Formula; Space group; System; Functional; Result
willemite-II Si3N4; -; +3% strain applied along the [001] axis; PET-OMAD-S (machine-learned potential); "strain energy per atom 5.947 meV atom⁻¹; longitudinal stress in uniaxial tension (+) or compression (−) 6.770 GPa"
Mo3P; I-42m, No. 121; -2.25% strain applied along the [001] axis; PET-OMat-S (machine-learned potential); "strain energy per atom 6.023 meV atom⁻¹; longitudinal stress in uniaxial tension (+) or compression (−) -6.084 GPa"
In2Ga2P3Sb; Amm2, No. 38; uniaxial ε_[100] = -2.4%, ε_⊥ = 0; DFT (PBE); "strain energy per atom 5.237 meV atom⁻¹; longitudinal stress in uniaxial tension (+) or compression (−) -2.740 GPa"
Pb2HfSnO6; I4/m, No. 87; -1.6% equibiaxial strain in (100); DFT (PBEsol); "strain energy per atom 7.158 meV atom⁻¹; mean biaxial stress (tension positive) -5.169 GPa"